1. rhombohedral SnSb$_{2}$Te$_{4}$(0001) with a monoclinic AlGa$_{3}$N$_{4}$(010) [wurtzite (11-20)] overlayer: r2SCAN+rVV10 separation work 0.472 J m-2, d$_{min}$ (film–substrate) 2.84 Å, interfacial dipole energy 0.624 eV
2. orthorhombic V$_{2}$B$_{3}$(010) with a cubic LiZn(100) overlayer: r2SCAN+rVV10 separation work 3.67 J m-2, d$_{min}$ (film–substrate) 2.26 Å, contact potential difference (CPD) -0.776 eV
3. Cu(111) deposited on Ta$_{2}$C(01−11): r2SCAN+rVV10 ideal work of separation (W$_{sep}$) 3.29 J m-2, W$_{ad}$ (capped at 2γ_metal) 3.29 J m-2, equilibrium wetting angle θ$_{eq}$ 39.2 deg, metal–substrate distance 2.10 Å
4. 3C-Ag(110) with a cubic CoGa(110) overlayer: r2SCAN+rVV10 separation work 2.58 J m-2, d$_{min}$ (film–substrate) 2.66 Å, contact potential difference (CPD) 0.800 eV
5. orthorhombic SrV$_{2}$O$_{6}$(100) with a tetragonal WSi$_{2}$(001) overlayer: r2SCAN+rVV10 (remark: this method failed a lab check: work of separation) separation work 0.837 J m-2
6. hexagonal MoSe$_{2}$(0001) with a rhombohedral TlSbTe$_{2}$(0001) overlayer: r2SCAN+rVV10 separation work 0.259 J m-2, d$_{min}$ (film–substrate) 3.30 Å, interfacial dipole energy -0.447 eV
7. hexagonal WSe$_{2}$(0001) with a CsCl-type VTc(110) overlayer: r2SCAN+rVV10 (remark: this method failed a lab check: work of separation) separation work 1.28 J m-2
8. Pm-3m PdCu3(110) on Pnma Ru2Si(010): r2SCAN+rVV10 separation work 3.40 J m-2, d$_{min}$ (film–substrate) 2.38 Å, contact potential difference (CPD) -0.438 eV
9. orthorhombic InS(010) with a tetragonal Bi$_{2}$O$_{2}$Se(101) overlayer: r2SCAN+rVV10 separation work 0.261 J m-2, d$_{min}$ (film–substrate) 3.17 Å, interfacial dipole energy -0.519 eV
10. rhombohedral RbSmO$_{2}$(0001) with a cubic Fe(111) overlayer: r2SCAN+rVV10 (remark: this method failed a lab check: work of separation) separation work 0.319 J m-2
11. hexagonal NbAu$_{2}$(11-20) with a hexagonal Mg(0001) overlayer, lattice match 2: r2SCAN+rVV10 separation work 2.81 J m-2, d$_{min}$ (film–substrate) 2.59 Å, contact potential difference (CPD) -1.26 eV
12. hexagonal GaN(11-20) with a face-centered cubic Pt(110) overlayer, lattice match 2: r2SCAN+rVV10 (remark: this method failed a lab check: work of separation) separation work 2.62 J m-2
13. cubic Rb$_{2}$Se(110) with a cubic RbF(100) overlayer: r2SCAN+rVV10 separation work 0.271 J m-2, d$_{min}$ (film–substrate) 2.89 Å, interfacial dipole energy -0.794 eV
14. trigonal TiTe$_{2}$(0001) with a hexagonal Nd(0001) overlayer, lattice match 2: r2SCAN+rVV10 separation work 2.03 J m-2, d$_{min}$ (film–substrate) 3.13 Å, contact potential difference (CPD) -1.71 eV
15. orthorhombic AgCuS(100) with a rhombohedral KDyS$_{2}$(0001) overlayer: r2SCAN+rVV10 separation work 0.638 J m-2, d$_{min}$ (film–substrate) 2.48 Å, interfacial dipole energy -3.32 eV
16. TiO$_{2}$(100) [P4$_{2}$/mnm] with a tetragonal Li$_{2}$CN$_{2}$(213) overlayer, lattice match 3: r2SCAN+rVV10 separation work 0.760 J m-2, d$_{min}$ (film–substrate) 1.88 Å, interfacial dipole energy -0.974 eV
17. tetragonal BaTiO$_{3}$(100) with a SiC(110) [F-43m] overlayer: r2SCAN+rVV10 separation work 2.07 J m-2, d$_{min}$ (film–substrate) 1.65 Å, interfacial dipole energy 1.51 eV
18. corundum-type Mg$_{4}$Nb$_{2}$O$_{9}$(0001) with a hexagonal TaS$_{2}$(0001) overlayer: r2SCAN+rVV10 (remark: this method failed a lab check: work of separation) separation work 0.451 J m-2
19. cubic TaN(100) with a cubic LaNi$_{2}$(100) overlayer: r2SCAN+rVV10 separation work 2.13 J m-2, d$_{min}$ (film–substrate) 1.91 Å, contact potential difference (CPD) 0.171 eV
20. cubic Si(110) with a rhombohedral RbPrSe$_{2}$(10-14) overlayer: r2SCAN+rVV10 separation work 0.719 J m-2, d$_{min}$ (film–substrate) 2.36 Å, interfacial dipole energy -1.53 eV
21. P-4m2 InGaAs2(100) [zincblende (110)] on I-42d CuGaSe2(101): r2SCAN+rVV10 separation work 0.731 J m-2, d$_{min}$ (film–substrate) 2.29 Å, interfacial dipole energy -0.181 eV
22. orthorhombic ScAlO$_{3}$(110) with an orthorhombic Ag$_{3}$Sn(001) overlayer: r2SCAN+rVV10 (remark: this method failed a lab check: work of separation) separation work 0.692 J m-2
23. In(101) deposited on ZnO(10−10): r2SCAN+rVV10 (remark: this method failed a lab check: a work of adhesion's change between two substrates) ideal work of separation (W$_{sep}$) 1.05 J m-2, W$_{ad}$ (capped at 2γ_metal) 1.03 J m-2, equilibrium wetting angle θ$_{eq}$ 0 deg
24. P-62m CaP(10-10) on F-43m GaAs(110): r2SCAN+rVV10 separation work 1.13 J m-2, d$_{min}$ (film–substrate) 2.46 Å, interfacial dipole energy -1.97 eV